Calculated properties

Ba$_2$Mg$_2$MnF$_{10}$ (C2/m) by r2SCAN+U → calculated band gap 4.65 eV
ScTaGe (P4/nmm) by r²SCAN → calculated band gap 0.00 eV